compound, space group, case, method, result
TiAg, Pmma, -1.2% biaxial strain in the (010) plane, r2SCAN, lowest optical-branch frequency at the BZ center (negative for an imaginary mode) 91.95 1/cm
TaVN2, P31m, at the lattice parameters of TaNbN2, PBEsol+DMFT, largest long-lived d-shell local moment in the paramagnetic state 0.120 Bohr magnetons; max. instantaneous d moment 1.733 Bohr magnetons